transition-state theory on HSE06-D3(BJ)//r2SCAN+rVV10 run on a-SiO2 slab with 4.1 surface OH per nm², reaction C2F3O2* + H* → CF3COOH at a full inhibitor layer of CF3COOH (bound by CF3COOH + OH* → C2O2F3* + H2O; 3.4 per nm²), 1.45 nm² surface unit cell (remark: r2SCAN+rVV10 missed its lab check on layers' densities and losses; one patch of a glass that a learned potential made; the adsorbed product is no minimum; the slab has a lower form) finished: Arrhenius-form activation energy for release of the gaseous product from the surface at 250 °C = 0.48 eV, log10 k in s⁻¹ for the product desorption step at 250 °C = 12.6
transition-state theory on optB88-vdW//r2SCAN+rVV10 run on a-HfO2 slab with 6.7 surface OH per nm², reaction OH* + iPrOH → OiPr* + H2O (iPrOH = isopropanol), 1.19 nm² periodic slab, gas held at 10 Pa (remark: not checked against measurements; one patch of a glass that a learned potential made) finished: Arrhenius-form activation energy for release of the gaseous product from the surface at 250 °C = 0.85 eV, log10 k in s⁻¹ for the product desorption step at 250 °C = 7.9
transition-state theory on r2SCAN+rVV10 run on amorphous Si3N4 with 4.3 NH2 and 4.3 NH per nm², reaction N-H* + HfCp(OMe)3 → N-Hf(C5H5)(OMe)2* + MeOH (HfCp(OMe)3 = (cyclopentadienyl)trimethoxohafnium), 1.16 nm² cell, gas at 10 Pa (remark: not checked against measurements; its edge-sharing tetrahedra may be unusually reactive; one patch of a glass that a learned potential made; the slab has a lower form) finished: Arrhenius-form activation energy for release of the gaseous product from the surface at 250 °C = 0.44 eV, log10 of the product desorption prefactor in s⁻¹ (250 °C) = 17.1, log10 k in s⁻¹ for the product desorption step at 250 °C = 12.9
transition-state theory on optB88-vdW//r2SCAN+rVV10 run on a-Al2O3 slab with 7.2 surface OH per nm², reaction OH* + Hacac → acac* + H2O (Hacac = acetylacetone (enol)), 1.11 nm² periodic slab, gas held at 10 Pa (remark: not checked against measurements; one patch of a glass that a learned potential made; other bonds change too; the slab has a lower form) finished: Arrhenius-form activation energy for release of the gaseous product from the surface at 250 °C = 0.72 eV, log10 k in s⁻¹ for the product desorption step at 250 °C = 9.6